DFT results

Compound & Symmetry & System & Method & Remark & Result \\
\hline
In2Ga2AlAs5 & I-4m2 & - & M08-SO & - & calculated largest spacing between adjacent energy levels near the Fermi level 2.258 eV; calculated E_LUMO − E_HOMO 2.258 eV \\
tetragonal ordered Hf0.5Zr0.5O2 & I41md & - & DD-RSH-CAM & - & calculated largest spacing between adjacent energy levels near the Fermi level 7.117 eV; calculated E_LUMO − E_HOMO 7.117 eV \\
In2GaP3 & R3 & neutral Ga vacancy (site 1 of 2), 24-atom cell & r2SCAN & - & largest host-atom relaxation distance 0.265 Å \\
(10-10) trigonal FeKMo2O8 surface & P-3m1 & 14.8 Å slab & r2SCAN & doubtful: two programs disagree under PBEsol & magnetization M 0.42 μB/atom \\
tetragonal ordered Hf0.5Zr0.5Ni6Sb & I4/mmm & - & PBEsol & - & mean atomic volume 12.5 Å^3/atom \\
orthorhombic ordered Ga0.25Al0.75P0.5Sb0.5 & Amm2 & Pb_Ga center, on 1 of 4 sublattice sites & r2SCAN & - & a-axis lattice constant 4.118 Å; lattice parameter b 8.343 Å; c lattice constant 11.73 Å; mean dopant-site bond length (CN = 4) 2.821 Å; atomic volume change ΔΩ/Ω_0 2.454 % \\
(110) orthorhombic InZn3 surface & Cmcm & 9.7 Å slab & HSE12 & doubtful: it includes the strain energy of another functional's geometry & specific surface energy 0.61 J/m2 \\
monoclinic Co4Ge4NbW3 & Pm & - & HSE06 & - & calculated VBM–CBM gap 0.00 eV \\
monoclinic BiGa2In6 & C2/m & - & r2SCAN & doubtful & mean density of states in a window of roughly ±0.2 eV centred on E_F 0.413 states/eV per atom \\
(100) monoclinic AgS2Y surface & C2 & 13.3 Å slab & r2SCAN & - & specific surface energy 0.59 J/m2 \\
CaTi2O4-type Al2MgO4 & - & H_O center (next to 4 Al), on 1 of 40 sublattice sites & HSE06 & - & calculated largest spacing between adjacent energy levels near the Fermi level 4.957 eV; calculated E_LUMO − E_HOMO 2.060 eV; total magnetization of the cell 1 Bohr magnetons; highest spin moment of any atom 0.103 Bohr magnetons \\
tetragonal Ga2MgZr & P4/mmm & neutral Zr_Mg center, 32-atom supercell, referenced to the pure elements & r2SCAN & - & E_f 0.21 eV \\